[r2SCAN+rVV10] a shorted capacitor of tetragonal (P4mm) KNbO3 (001) between SrO-ended SrNbO3(001) electrodes, 17 cation planes thick, ending in NbO2, cubic perovskite SrNbO3 strained to fit the film, started as one domain, polarity named as it started (remark: not checked against measurements; the film split into two opposed domains, so its polarization and field are only means): out-of-plane strain in the film's middle (relative to the bulk at the same in-plane lattice) = -0.8 %
[ωB97M-V//ωB97X-D3(BJ)] gas-phase loss of THF from SbCl₃(thf), thf: tetrahydrofuran (remark: not checked against measurements): bond dissociation energy at 0 K = 0.48 eV
[LAK on r2SCAN geometries] amorphous 2:1:3 indium-gallium-zinc oxide, In atom (bonded to 6 O; 3.88 Å from the defect) at an O vacancy holding two H (charge +2; as one H on metal and a hydroxyl; the missing O was bonded to 2 In and 2 Zn; nearest metals In at 2.1 Å, In at 2.2 Å, Zn at 2.6 Å, Zn at 3.1 Å and Zn at 3.2 Å) (remark: such values missed their lab check, which had only other elements; a learned potential made the glass): quadrupole coupling C_Q of ¹¹⁵In = 166 MHz
[RPBE//rev-vdW-DF2] the reaction Si3H8* → SiH3SiH2SiH2* + H* on Si-terminated IrSi(011) (axes b < a < c) precovered with 4.4 PF3 per nm², 1.57 nm² cell (remark: the reactant is unbound in this method, so this means little): activation barrier from the adsorbed reactant = 1.97 eV
[rev-vdW-DF2//r2SCAN+rVV10] clean (0001) surface of Re, reaction TiCl4 → TiCl3* + Cl* (dissociative adsorption), 1.05 nm² cell (remark: r2SCAN+rVV10 missed its lab check on barriers; a higher saddle may lie on the way; other bonds change too; the saddle covers only a later part of the step; the saddle covers only part of the step): reverse barrier = 0.22 eV
[optB88-vdW on rev-vdW-DF2 geometries] (111) face of bare iridium, ordered monolayer of the phosphonic acid C11H25O3P (R-PO(OH)2 → RPO3H* + ½ H2, R = undecyl) (remark: this kind of calculation missed its lab check): packing density with the lowest energy per molecule (out of 3.93, 4.49 and 5.24) = 4.49 molecules/nm²
[RPBE on r2SCAN geometries] RhAl (space group Pm-3m, no. 221), vacancy-assisted lithium migration, on Al's site, paired with a vacancy of Al, rich limits set by the pure elements or spontaneous vacancies, ignoring other compounds (remark: the same calculation in r2SCAN missed its lab check; may not be converged with the cell's size; diffusion in real samples may be far faster): activation energy of diffusion with equilibrium vacancies (Rh-rich) = 2.20 eV, activation energy of diffusion with equilibrium vacancies (Al-rich) = 3.79 eV
[binary-encounter-Bethe (BEB) theory on G0W0 levels//ωB97X-D3(BJ)] gaseous Cu(acac)(PF3), name: (acetylacetonato)(trifluorophosphine)copper (remark: not checked against measurements): peak total electron-impact ionization cross section = 24.9 Å², electron energy at the peak of the ionization cross section = 95 eV
[r2SCAN on HSE06 geometries] Ge-I, indium-vacancy complex, at the measured lattice, charge 0, spin 1/2, about C2h symmetry, nucleus: Ge with 4 Ge at 2.45 to 2.46 Å, 8.22 Å from the atom with the most spin, mean of 2 alike (remark: probably depends on the cell's size; sensitive to the k-mesh; the isotropic part lacks core polarization): isotropic ⁷³Ge hyperfine coupling a = -6.69 MHz, axial ⁷³Ge hyperfine coupling b (A∥ = a + 2b) = -0.15 MHz
[r2SCAN+rVV10] polar o-phase (Pca21) HfO₂ (011) film with 8 layers of metal ions and vacuum on both sides, polar axis c, 1×2 cell, with 3 × (OH⁻ added on the positive face and H⁺ added on the negative face) per 74 Å² cell (remark: not checked against measurements; it may have no barrier to the lower form; sensitive to the arrangement of H; only metastable): vacuum level at the polarization's positive face minus that at its negative face = 0.16 eV
[hybrid DFT (HSE06)] β-Si₃N₄ (space group P6₃/m, no. 176), silicon-site hafnium paired with a silicon antisite on the nitrogen site, in its lowest form at each charge (remark: the supercell may bias an open shell's anisotropy; not checked against measurements): change in formation energy at a hydrostatic volume change of -1.5% (charge 0) = 338 meV, change in formation energy at a hydrostatic volume change of +1.5% (charge 0) = -340 meV, change in formation energy at -2% biaxial strain in the (001) plane (charge 0) = 714 meV, change in formation energy at +2% biaxial strain in the (001) plane (charge 0) = -763 meV, change in formation energy at -1% strain under uniaxial stress along [100] in the most favourable orientation (charge 0) = -9 meV, change in formation energy at +1% strain under uniaxial stress along [100] in the most favourable orientation (charge 0) = -175 meV
[RPBE ΔSCF on r2SCAN+rVV10 geometries] bare Al(111), B atom (in B2H5; bonded to 3 H and B, and to Al of the surface) of the adsorbed product of the step B2H6 → H* + B2H5* (B2H6 dissociates at its B-H bond), coverage 0.91 per nm² (remark: not checked against measurements; the product may have lower forms): core-level B 1s binding-energy shift (relative to B bonded to 4 H and B in gaseous B2H6, after adding the adsorbate-free surface's work function) = -3.67 eV